Simulation summary

[r2SCAN+rVV10] densified SiO₂ glass, one NH3 molecule, single-cell bottleneck in a ring containing 10 silicon and 10 oxygen atoms, center-to-nearest-atom distance 1.52 Å in the pristine glass, closest approach 1.79 Å between H and O (remark: the glass is a bond-switching model; one of the path's saddles is unconfirmed, so the barrier may be too low; a lower path may be missing): hop distance over the barrier = 3.5 Å, maximum net displacement of a glass atom in the jump over the barrier = 0.5 Å, hopping barrier for that one jump from its shallower minimum, using coarser settings = 0.67 eV, single-hop migration barrier from the deeper site (coarser settings) = 1.25 eV